RbK₂InCl₄ [P2/m, #10], +1.5% biaxial strain in the (001) plane, other dimensions held by PET-OMat-S (machine-learned potential) -> strain energy per atom 1.708 meV/atom, ⟨σ_∥⟩ (tension positive) 0.509 GPa
BaBiO₂I [I4mm, #107], +6.75% shear strain between [100] and [001] by r2SCAN-L -> strain energy per atom 4.735 meV/atom, stress in shear 0.900 GPa
CoSi [Immm, #71], +1.12% shear strain between [010] and [001] by GFN1-xTB (tight binding) -> strain energy per atom 0.607 meV/atom, stress in shear 1.420 GPa
SiSe2 [I-42d], +3.6% biaxial strain in the (001) plane by PET-OMat-S (machine-learned potential) -> strain energy per atom 3.932 meV/atom, ⟨σ_∥⟩ (tension positive) 0.754 GPa
GeSi7 [Cm], -2.4% biaxial strain in the (001) plane by LDA -> strain energy per atom 14.40 meV/atom, ⟨σ_∥⟩ (tension positive) -4.979 GPa
CdZnSSe [Pmm2], +1.2% biaxial strain in the (001) plane by optPBE-vdW -> strain energy per atom 1.032 meV/atom, ⟨σ_∥⟩ (tension positive) 0.633 GPa
Ga₉NAs₈ [P31m, #157], +2.4% biaxial strain in the (10-10) plane by GFN1-xTB (tight binding) -> strain energy per atom 9.171 meV/atom, ⟨σ_∥⟩ (tension positive) 2.657 GPa
Bi₂S₂Te [C2/m, #12], +1.5% uniaxial strain along [100], other dimensions held by rev-vdW-DF2 -> strain energy per atom 1.638 meV/atom, uniaxial stress σ (positive in tension) 1.169 GPa
Zn₃CdO₂S₂ [C2, #5], +3% biaxial strain in the (001) plane by PBEsol -> strain energy per atom 9.583 meV/atom, ⟨σ_∥⟩ (tension positive) 3.155 GPa
Mg4CuGa [I422], -1.5% biaxial strain in the (100) plane by PBEsol (remark: doubtful) -> strain energy per atom 1.523 meV/atom
FrLuSe₂ [R3̄m, #166], +0.8% biaxial strain in the (10-10) plane by r²SCAN -> strain energy per atom 1.068 meV/atom, ⟨σ_∥⟩ (tension positive) 0.661 GPa
Ta2WO8 [Cm], +0.75% biaxial strain in the (001) plane by PBEsol -> strain energy per atom 2.532 meV/atom, ⟨σ_∥⟩ (tension positive) 3.992 GPa
Ca2Cu2PAs [P-6m2], +1.6% uniaxial strain along [1-100] by BEEF-vdW -> strain energy per atom 2.024 meV/atom, uniaxial stress σ (positive in tension) 2.143 GPa
Mg3Sb2 [P-3m1], +0.5% uniaxial strain along [0001] by r²SCAN -> strain energy per atom 0.160 meV/atom, uniaxial stress σ (positive in tension) 0.399 GPa
Ca₂Si [Fm3̄m, #225], +3% uniaxial strain along [001] by PBEsol -> strain energy per atom 6.582 meV/atom, uniaxial stress σ (positive in tension) 2.373 GPa
montroydite (HgO) [Pnma], +3.38% shear strain between [100] and [001] by rVV10 -> strain energy per atom 0.510 meV/atom, stress in shear 0.285 GPa